HSE06 hybrid DFT run on amorphous Ge22Sb15Te63 (remark: a learned potential made the glass) finished: calculated gap without tail states = 1.252 eV